Calculations on interstitial H (charge +1; 5.2 Å into the GaN from the interface at the N face (000-1) of GaN; nearest its centre are H at 0.0 Å, N at 1.0 Å and Ga at 1.9 Å) in a stack of Si3N4 on the polar faces of GaN with PBEsol on HSE06 geometries (remark: atoms' shifts narrowly missed their lab check; one small model of the interface) yield an initial-state N 1s core-level shift (CLS) in binding energy due to the defect for a single atom at 2.9 Å from its centre (higher in value of 2 inequivalent sites there) of 0.66 eV, an initial-state N 1s core-electron binding energy shift (ΔCEBE) induced by the defect on one atom lying 3.0 Å from its centre, the lower in value of 2 classes at that radius of 0.37 eV, an initial-state N 1s core-level shift (CLS) in binding energy due to the defect for a single atom at 3.0 Å from its centre (higher in value of 2 inequivalent sites there) of 0.65 eV, a defect-induced Ga 2p BE shift in the initial-state approximation (one atom, 3.1 Å from the defect center) of 0.43 eV, a defect-induced Ga 2p BE shift in the initial-state approximation (one atom, 3.2 Å from the defect center) of 0.42 eV and a defect-induced N 1s BE shift in the initial-state approximation (one atom, 3.2 Å from the defect center) of 0.36 eV.
Calculations on an N vacancy (charge +3; 5.8 Å into the Al0.25Ga0.75N from the interface at the N face (000-1) of Al0.25Ga0.75N; nearest its centre are Al at 2.4 Å, Ga at 2.4 Å and Ga at 2.4 Å) in a stack of polar-oriented Al0.25Ga0.75N with Si3N4 overlayers with PBEsol on HSE06 geometries (remark: atoms' shifts narrowly missed their lab check; one small model of the interface) yield an initial-state N 1s binding-energy shift caused by the defect (one atom 3.2 Å from the defect's centre, the 4th highest in value of 4 sorts there) of 1.01 eV, an initial-state N 1s core-level binding-energy shift from the defect, 2-atom mean at 3.2 Å from the defect's centre, sort ranked 3rd highest in value of 4 there of 1.25 eV, an initial-state N 1s chemical shift caused by the defect, mean over 2 atoms at d = 3.2 Å from the defect's centre, the 2nd highest of 4 groups there of 1.32 eV, a change in N 1s binding energy on introducing the defect (initial-state model, single-atom value, highest among 4 kinds of site 3.2 Å from the defect centre) of 1.40 eV, an initial-state N 1s core-electron binding energy shift (ΔCEBE) induced by the defect on one atom lying 3.3 Å from its centre, the lower in value of 2 classes at that radius of 1.39 eV and an initial-state N 1s core-level shift (CLS) in binding energy due to the defect for a single atom at 3.3 Å from its centre (higher in value of 2 inequivalent sites there) of 1.46 eV.